According to r²SCAN, intermetallic BaY₄Ag₅ in P4/mmm (remark: metallic, and in good metals electrons carry most of the heat) has a bulk over shear modulus of 2.49, a longitudinal sound speed of 3.66 km/s, a transverse sound speed of 1.87 km/s, a mean sound speed of 2.10 km/s, a Debye temperature of 212 K and a minimum lattice thermal conductivity of 0.48 W/(m K).

According to r²SCAN, intermetallic Nb₃Rh₂In₃ in P-62m (remark: metallic, and in good metals electrons carry most of the heat) has a bulk over shear modulus of 2.32, a longitudinal sound speed of 5.17 km/s, a transverse sound speed of 2.71 km/s, a mean sound speed of 3.03 km/s, a Debye temperature of 343 K and a minimum lattice thermal conductivity of 0.85 W/(m K).

At the r²SCAN level, Sr₃AuIn₃Ge₂ (strontium gold indium germanide) in P-62m (remark: metallic, and in good metals electrons carry most of the heat) shows a bulk over shear modulus of 1.46, a longitudinal sound speed of 3.80 km/s, a transverse sound speed of 2.28 km/s, a mean sound speed of 2.52 km/s, a Debye temperature of 253 K and a minimum lattice thermal conductivity of 0.53 W/(m K).

At the r2SCAN+rVV10 level, C₈H₇Cl₂N₃S in P-1 shows a bulk over shear modulus of 2.84, a longitudinal sound speed of 3.27 km/s, a transverse sound speed of 1.60 km/s, a mean sound speed of 1.80 km/s, a Debye temperature of 235 K and a minimum lattice thermal conductivity of 0.69 W/(m K).

According to r²SCAN, NaCl-type ErAs (remark: metallic, and in good metals electrons carry most of the heat) has a bulk over shear modulus of 1.39, a longitudinal sound speed of 4.46 km/s, a transverse sound speed of 2.70 km/s, a mean sound speed of 2.98 km/s, a Debye temperature of 309 K and a minimum lattice thermal conductivity of 0.66 W/(m K).

At the r²SCAN level, intermetallic CoNi₂Ga₄ in I4/mmm (remark: metallic, and in good metals electrons carry most of the heat) shows a bulk over shear modulus of 2.31, a longitudinal sound speed of 5.38 km/s, a transverse sound speed of 2.82 km/s, a mean sound speed of 3.15 km/s, a Debye temperature of 397 K and a minimum lattice thermal conductivity of 1.1 W/(m K).

At the r²SCAN level, Ca₅As₂OS in Cmc2₁ shows a bulk over shear modulus of 1.52, a longitudinal sound speed of 5.04 km/s, a transverse sound speed of 2.98 km/s, a mean sound speed of 3.31 km/s, a Debye temperature of 345 K and a minimum lattice thermal conductivity of 0.75 W/(m K).

According to r2SCAN+rVV10, K3CuP2S7 in P21/c has a bulk over shear modulus of 3.07, a longitudinal sound speed of 3.63 km/s, a transverse sound speed of 1.73 km/s, a mean sound speed of 1.94 km/s, a Debye temperature of 199 K and a minimum lattice thermal conductivity of 0.47 W/(m K).

According to r2SCAN+rVV10, LiSrSb (lithium strontium antimonide) in Pnma has a bulk over shear modulus of 1.27, a longitudinal sound speed of 4.16 km/s, a transverse sound speed of 2.58 km/s, a mean sound speed of 2.84 km/s, a Debye temperature of 282 K and a minimum lattice thermal conductivity of 0.57 W/(m K).

According to r²SCAN, Y₂TiNbGe₂ (yttrium titanium niobium germanide) in P-4m2 (remark: metallic, and in good metals electrons carry most of the heat) has a bulk over shear modulus of 1.72, a longitudinal sound speed of 5.36 km/s, a transverse sound speed of 3.06 km/s, a mean sound speed of 3.40 km/s, a Debye temperature of 367 K and a minimum lattice thermal conductivity of 0.84 W/(m K).

At the r2SCAN+rVV10 level, Sr4AlSb4 in P42/nmc (remark: metallic, and in good metals electrons carry most of the heat) shows a bulk over shear modulus of 2.19, a longitudinal sound speed of 3.64 km/s, a transverse sound speed of 1.94 km/s, a mean sound speed of 2.17 km/s, a Debye temperature of 198 K and a minimum lattice thermal conductivity of 0.39 W/(m K).

At the r²SCAN level, CaPd2F8 in C2/m shows a bulk over shear modulus of 2.52, a longitudinal sound speed of 4.08 km/s, a transverse sound speed of 2.08 km/s, a mean sound speed of 2.33 km/s, a Debye temperature of 286 K and a minimum lattice thermal conductivity of 0.78 W/(m K).